Simulation summary

Calculations on AlZr4AsN2 (#187) with HSE06 yield a density of states within about 0.2 eV of the Fermi level of 0.268 states/eV per atom.
With r2SCAN-L, we obtain for Nb5Cr (Cmmm) (remark: doubtful: the average over energy may be far from the value at the Fermi level itself, and can even change the other way) a density of states within about 0.2 eV of the Fermi level of 1.286 states/eV per atom.
With r2SCAN+D3(BJ)-ATM, we obtain for CaAg3Si2 (Cmmm) (on the lattice of CaAg3Ga2) a density of states within about 0.2 eV of the Fermi level of 0.311 states/eV per atom.
With r2SCAN+D3(BJ), we obtain for Pt3Ca2Sb (#166) a density of states within about 0.2 eV of the Fermi level of 0.403 states/eV per atom.
Calculations on ZnSnSe (P3m1) with MS-PBEl yield a density of states within about 0.2 eV of the Fermi level of 0.342 states/eV per atom and a mean Fermi velocity of 8.396 10⁵ m/s.
Calculations on RhNb3 (#223) with HSE06 yield a density of states within about 0.2 eV of the Fermi level of 0.387 states/eV per atom.
With MS-PBEl, we obtain for Heusler InCu2Gd a density of states within about 0.2 eV of the Fermi level of 0.350 states/eV per atom, a mean Fermi velocity of 6.647 10⁵ m/s, a spin polarisation near the Fermi level of -23.13 % and a largest spin moment on one atom of 6.908 μB.
With PBEsol, we obtain for CoTaGe (#129) (using the ZrCoGe cell parameters) a density of states within about 0.2 eV of the Fermi level of 0.510 states/eV per atom.
Calculations on Ga4N3As (P3m1) (+3% biaxial strain in the (10-10) plane) with HSE12 yield a density of states within about 0.2 eV of the Fermi level of 0.075 states/eV per atom.
With HSE06, we obtain for TiMoPtCu (Pmmm) a density of states within about 0.2 eV of the Fermi level of 0.505 states/eV per atom and a mean Fermi velocity of 5.082 10⁵ m/s.
With PBEsol, we obtain for Al2Cu2Pd2TiNb (#115) a density of states within about 0.2 eV of the Fermi level of 0.338 states/eV per atom.
With r2SCAN-L, we obtain for InNbCu4 (F-43m) (remark: doubtful: a missing or small moment may come from starting with too little spin, or none) a density of states within about 0.2 eV of the Fermi level of 1.210 states/eV per atom and a largest spin moment on one atom of 0.000 μB.